With GGA-PBE, we obtain for H2 Nb1 Sc1 [Pmmm, orthorhombic] (+3.6% biaxial strain in the (100) plane, other dimensions held) a computed band gap of 0.00 eV.